melt-quenched amorphous InGaZnO₄ (quench rate 270 K/ps), Zn atom (bonded to 4 O at 1.93 to 2.18 Å), quenched sample no. 4, free of defects | HSE06 on r2SCAN geometries (remark: such values missed their lab check; a learned potential made the glass) | ⁶⁷Zn quadrupole coupling constant (C_Q): 26.5 MHz